With DFT-r2SCAN, we obtain for the W₂Ag (001) surface in Fmmm, #69 (20.8 Å slab) an electron work function of 5.83 eV.

With PET-OMat-S (machine-learned potential), we obtain for the TaNbO₅ (010) surface in Cm, #8 (3.8 Å slab) a specific surface energy of 0.52 J/m2.

With DFT-PBE, we obtain for InAlGa2O6 in R3 a ρ of 5.978 g/cm³, a mean nearest-neighbour distance of 1.955 Å, a unit-cell parameter a of 5.127 Å, a lattice parameter c of 13.81 Å, a mean Al–neighbor distance (6 nearest neighbors) of 1.948 Å and a mean Ga–neighbor distance (6 nearest neighbors) of 2.047 Å.

With DFT-PBE, we obtain for the Al₂PSb (112̄0) surface in R3m, #160 (8.3 Å slab) an ionisation energy of 5.12 eV.

Calculations on the In₂AsSb (112̄0) surface in R3m, #160 (6.7 Å slab) with DFT-PBEsol yield a mean nearest-neighbour distance of 2.702 Å, a film thickness measured between the outermost atomic centers of 5.226 Å and a minimum interatomic distance of 2.615 Å.

With rev-vdW-DF2, we obtain for SnGe₂Si₉ in Cm, #8 an electron effective mass m* of 0.28 m_e.

Calculations on the In₂Bi (112̄0) surface in P6̄m2, #187 (8.1 Å slab) with DFT-PBE yield a D(E) averaged from about 0.2 eV below to about 0.2 eV above EF of 0.523 states/eV per atom.

Calculations on CaZnF4 in I41/a with DFT-HSE06 yield a calculated largest energy gap near the Fermi level of 7.450 eV and a calculated energy of the lowest unoccupied state relative to the highest occupied state of 7.450 eV.

With DFT-PBEsol, we obtain for CoPtSi₂ in Pmc2₁, #26 (remark: without LO-TO splitting) a highest-frequency Γ mode without LO–TO splitting of 439 cm⁻¹.

With PBE0@PBE, we obtain for the (11-20) surface of CdZnTe2 in R3m (6.6 Å film) an E_vac − E_CBM of 3.09 eV.

Calculations on sulfur replacing phosphorus (S_{P}) in cubic AlP (1-in-16 replacement) with DFT-PBEsol yield a unit-cell parameter a of 5.460 Å, a mean dopant-site bond length (CN = 4) of 2.435 Å and a ΔV_atom/V_atom of -0.583 %.

With DFT-PBEsol, we obtain for the (100) surface of FeCo2Ni in I-4m2 (5.2 Å film) a mean nearest-neighbour distance of 2.420 Å, a film thickness measured between the outermost atomic centers of 3.432 Å and a minimum interatomic distance of 2.392 Å.